formula  system  method  remark  result
a free-standing (001) film of 13 cation layers cut from rutile (P42/mnm) GeO2  bare  r2SCAN+rVV10  not checked against measurements  mean QTAIM charge of the cations in cation plane 7 from the surface (top and bottom averaged) 2.59 e
freestanding (-101)-oriented monoclinic Hf0.5Zr0.5O2 (P21/c) thin film with a thickness of 8 cation layers  alternate-plane Hf/Zr ordering, 1 O_ads (peroxo) per 35 Å² on each side  r2SCAN+rVV10  not checked against measurements  mean cation Bader charge QB in cation layer 7 from the higher-vacuum-level side 2.66 e; mean cation Bader charge QB in cation layer 8 from the higher-vacuum-level side 2.59 e